Computed values

Crystal	Symmetry	Case	Functional	Remark	Result
amorphous phase of In-Ga-Zn-O with 1:3:2 cation stoichiometry	-	O atom (bonded to 1 In, 2 Ga and 1 Zn; 3.96 Å from the defect) at an O vacancy holding one H (charge +1; as H on metal; the missing O was bonded to 1 Ga and 3 Zn; nearest metals Ga at 1.7 Å, Zn at 2.1 Å, Zn at 2.1 Å, Zn at 2.3 Å and Ga at 3.0 Å)	LAK on r2SCAN geometries	such values missed their lab check; a learned potential made the glass	quadrupole coupling C_Q of ¹⁷O 3.75 MHz
adsorbed cyclic C(CCH)CCHCHCH on the IrAl(110) surface exposing both Al and Ir	-	-	RPBE//rev-vdW-DF2	the same calculation in rev-vdW-DF2 missed its lab check	formation energy (against CH4(g) and H2(g)) 10.29 eV
TiN(111), with a full layer of O in the places of the next N, and H on one O in three, carrying the product of O-H* + RuO4 → O* and (RuO4·H)*	-	reaction RuO3(OH)* + H2 → RuHO3* + H2O, 0.93 nm² supercell	r2SCAN+rVV10	the reference surface relaxed to a lower form	Bader charge of the reacting Ru atom at the transition state 1.41 e; Bader charge of the reacting O atom at the transition state -1.02 e
Ca-doped polar orthorhombic Hf$_{0.5}$Zr$_{0.5}$O$_2$ (Pca2₁) with Ca on 6.25% of cation sites and charge-compensating vacancies on 3.12% of O sites	-	zero pressure, one Hf$_{15}$Zr$_{15}$Ca$_2$O$_{62}$ SQS	r2SCAN+rVV10	-	mean Bader charge of Ca 1.58 e; mean Bader charge of Hf 2.72 e; mean Bader charge of Zr 2.68 e; mean Bader charge of O -1.36 e
β-Si$_3$N$_4$(0001) with NH$_2$ and NH coverages of 6.0 and 6.0 nm⁻²	-	band of the rock of NH2 bonded to Si (the higher in wavenumber of 2 such; one mode per cell) at the reacting site after the step N-H* + SiMe3(NMe2) → N-SiMe2(NMe2)* + CH4, cell area 1.5 nm²	r2SCAN+rVV10	not checked against measurements; the product may have lower forms	infrared intensity (per cell, field normal to the surface) 13 km/mol
the aqueous half-reaction [Ni(OH)(H2O)5]²⁺ + H⁺ + e⁻ ⇌ [Ni(H2O)6]²⁺	-	-	ωB97M-V/SMD//B3LYP-D4 with no outer waters	this method missed its lab check; the method's mean absolute error on like measurements is 0.49 V; a ligand is largely a radical, so the oxidation state is only formal	standard reduction potential vs SHE 2.82 V
aqueous reaction with reactants H$_2$O and GeH(GeH$_3$)$_2$(SiH$_3$) and products GeH$_4$ and GeH(OH)(GeH$_3$)(SiH$_3$)	-	in pure water, 1 M undissociated molecules, continuum solvation only	ωB97M-V/SMD//B3LYP-D4	checked against only a few measurements	Gibbs energy of reaction at 25 °C 17.9 kJ/mol; electronic energy of reaction 37.8 kJ/mol
4H-SiC	P63mc	Ca on Si's site, on the quasi-cubic site of Si, net spin 2 μB at charge 0 and 1 μB at charge -1	DFT-r2SCAN	the spin is unsure; such barriers missed their lab check, and real ones can be far lower	Marcus capture barrier (electron capture at charge 0) 2.17 eV; Marcus capture barrier (hole capture at charge -1) 0.24 eV